Calculated properties

amorphous InGaZnO4, In atom (bonded to 6 O at 2.04 to 2.61 Å), defect-free, quenched sample 5
functional: LAK on r²SCAN geometries
remark: such values missed their lab check, which had only other elements; a learned potential made the glass; the sign means little, as η is near 1
¹¹⁵In quadrupolar coupling constant C_Q: -266 MHz

TiSi2 (Fddd), Ta at the Si position (TaSi), element-rich limits at μ_i = μ_i(pure element) or where a vacancy formation energy reaches zero, other compounds neglected
functional: r²SCAN
remark: not checked against measurements
E_sol(Ta), Ti-rich, μ_Ta = E_bulk(Ta): 0.71 eV
E_sol(Ta), Si-rich, μ_Ta = E_bulk(Ta): 1.50 eV

m-ZrO2, Te at the O position (TeO), 3-coordinate O site, mean O–Zr bond length 2.09 Å, spin-only moments 0 μB (charge 0) and 1 μB (charge -1)
functional: r²SCAN
remark: the host also self-traps holes; such energies were too low in their lab check
vertical emission energy for radiative capture of a hole by the defect in charge state -1: 3.42 eV

α-cristobalite SiO2(101) with 4.9 Q³ silanols/nm², Cl atom (in C2H5Cl3Mo; bonded to Mo; one of 2 alike) of the adsorbed product of the step O-MoCl4* + BEt3 → O-MoEtCl3* + BEt2Cl (earlier: MoCl5 binds at O-H and loses Cl as HCl), surface coverage 0.61 nm⁻²
functional: PBEsol ΔSCF on r²SCAN+rVV10 geometries
remark: its lab check passed, but had no case like this; the product may have lower forms
Cl 2p3/2 BE (vs. E_vac of the adsorbate-free surface, one-point calibration to experiment): 204.80 eV

SiH2I2(ads) → SiH2I(ads) + I(ads) on the Cu(111) surface
functional: r²SCAN+rVV10//rev-vdW-DF2
remark: the same calculation in rev-vdW-DF2 missed its lab check; an adsorbate has partly split; it probably has a faster way to split
intrinsic activation energy of the surface step, from the adsorbed reactant: 0.04 eV

gas-phase ion-pair formation e⁻ + MoOCl(NEtMe) → MoO(NEtMe)⁺ + Cl⁻ + e⁻
functional: ωB97M-V//ωB97X-D3(BJ)
remark: not checked against measurements; a ground state's spin is unsure
minimum energy thermochemically required for the reaction at 0 K: 7.93 eV

gas-phase reaction La(NMe2)3 + NH3 → La(NH2)(NMe2)2 + HNMe2
functional: ωB97M-V//PBE0-D3(BJ) in PySCF
remark: not checked against measurements
reaction enthalpy ΔH_r at T = 298 K: -1.5 kJ mol⁻¹

free-standing (011) slab of polar orthorhombic (Pca21) HfO2 with 8 cation layers, polarization along c, 1 NH2⁻ adsorbed on the positive surface and 1 H⁺ on the negative surface per 37 Å² cell
functional: r²SCAN+rVV10
remark: not checked against measurements
mean nearest-neighbor cation–anion distance in cation layer 7 from the polarization's positive face: 2.137 Å
mean nearest-neighbor cation–anion distance in cation layer 8 from the polarization's positive face: 2.080 Å

In-Ga-Zn oxide (amorphous, 2:1:1 metal atomic ratio), O atom (bonded to 4 In at 2.04 to 2.35 Å), defect-free, melt-quenched sample 6
functional: LAK on r²SCAN geometries
remark: such values missed their lab check; a learned potential made the glass
¹⁷O C_Q: -2.21 MHz

WO3 (P2_1/c), Ru at the W position (RuW)
functional: HSE
shortest Ru–O bond length, q = -4: 1.93 Å
off-centre displacement of the Ru atom at charge -4: 0.20 Å

the gas-phase ion-pair formation e⁻ + AlOCl → AlCl⁺ + O⁻ + e⁻
functional: B2GP-PLYP-D3(BJ)//ωB97X-D3(BJ)
remark: not checked against measurements
minimum energy thermochemically required for the reaction at 0 K: 12.13 eV

alpha-Al2O3, C at the Al position (CAl), charge +2, spin 1/2, about C1 symmetry, nucleus: Al with 6 O at 1.85 to 1.97 Å, 3.36 Å from the atom with the most spin
functional: r²SCAN on HSE06 geometries
remark: the isotropic part lacks core polarization
isotropic hyperfine parameter a for ²⁷Al: -6.23 MHz
²⁷Al anisotropic hyperfine constant b (A∥ = a + 2b): 0.47 MHz

an adlayer of (CH3)3CN on Mo(110), 1.75 nm² cell
functional: rev-vdW-DF2
remark: not checked against measurements
adsorbate formation energy, averaged over all adsorbates at 4.0/nm², with respect to CH4(g), NH3(g) and H2(g): 1.29 eV

SiMe3(OH) adsorbed on Ru(0001), with a full layer of H in fcc hollows, coverage 0.99 per nm², intact
functional: r²SCAN+rVV10
surface preparation energy (distortion to the adsorption geometry): 0.01 eV
adsorbate deformation energy: 0.01 eV
adsorbate-slab interaction energy, excluding deformation energies: -0.47 eV
nonlocal correlation contribution to the adsorption energy (dispersion): -0.35 eV

gaseous GaMeF, name: fluoro(methyl)gallium
functional: PBE0-D3(BJ)//ωB97X-D3(BJ)
remark: not checked against measurements
vertical IE: 8.39 eV
IE_ad: 7.30 eV
VEA: 1.20 eV
adiabatic electron affinity EA_ad: 1.54 eV
vertical photodetachment energy of the anion: 1.76 eV

adsorbate-free Si(001)-(2x1), band of the Sb-H stretch of SbH2 bonded to Si (the lower in wavenumber of 2 such; one mode per cell) at the reacting site after the step SbH3(g) → SbH2* + H* (at the two atoms of one dimer (bare Si and bare Si)), simulation cell of 2.4 nm²
functional: r²SCAN+rVV10
remark: the product may have lower forms
mean length of the bonds involved in the stretch: 1.729 Å
longitudinal Cartesian force constant between the bonded atoms: 12.7 eV/Å²

reaction Mo((CH3)3CN)2N* → Mo((CH3)3CN)N* + (CH3)3CN* on Mo/N-terminated β-Mo2N(001)
functional: rev-vdW-DF2
remark: this method puts whole depositions too far uphill; the program warned about an electronic state
reaction energy E_rxn, non-interacting separate adsorbates: 0.18 eV

intermediate in the aqueous cleavage of the Si-F bond of Si(OH)3-F by water, 3 further explicit waters, in pure water, associative path; at this point: adduct
functional: B3LYP-D4/C-PCM
Si–F distance to the leaving group: 1.740 Å

TiN(111) surface with 1 ML of NH at the lattice positions of the next N layer, reaction N-H* + Hf(NMe2)4 → N-Hf(NMe2)3* + HNMe2 (Hf(NMe2)4 = tetrakis(dimethylamido)hafnium), supercell area of 0.93 nm²
functional: RPBE//r²SCAN+rVV10
remark: not checked against measurements; includes a surface proton's move; the gaseous product is hardly bound there
final-state energy with products adsorbed, relative to reactants at infinite separation: 2.58 eV

Gd-substituted wurtzite Al0.67Sc0.33N (8.33% cation-site substitution), 0 GPa, Al28Sc16Gd4N48 quasirandom supercell, single configuration
functional: r²SCAN+rVV10
mean net Bader charge of Al: 2.49 e
mean net Bader charge of Sc: 1.88 e
mean net Bader charge of Gd: 1.85 e
mean net Bader charge of N: -2.23 e

Y in place of Zr at the 180° domain wall on (010) in polar orthorhombic (Pca21) ZrO2, with the tetragonal pattern reversed and the polar layers in register, which is locally Pbca, charge -1, defect at (0, 0, 0) of the non-polar parent's cell, one defect per 54 Å² of wall, wall moving with oxygen crossing the cation plane
functional: r²SCAN on r²SCAN+rVV10 geometries
remark: not checked against measurements
intrinsic domain-wall motion barrier (no defect) for the same wall area: 0.688 eV

an isolated pair of neutral Au and Hg atoms, lowest electronic state found, head-on collision, by centre-of-mass energy
functional: scalar-relativistic ωB97M-V
remark: not checked against measurements
minimum approach distance at an energy of 1000 eV: 0.798 Å
minimum approach distance at an energy of 3000 eV: 0.599 Å

gas-phase dissociation ZnMeI⁺ → ZnMe + I⁺
functional: ωB97M-V//ωB97X-D3(BJ)
remark: not checked against measurements
dissociation energy (T = 0 K): 4.48 eV

NHNH adsorbed on the Ir(211) surface
functional: detailed balance with unit sticking on r²SCAN+rVV10//rev-vdW-DF2
remark: the same calculation in rev-vdW-DF2 missed its lab check on binding energies
log10 of the rate constant for desorption in s⁻¹ at 200 °C: -17.0
log10 of the rate constant for desorption in s⁻¹ at 300 °C: -11.1
log10 of the rate constant for desorption in s⁻¹ at 400 °C: -7.0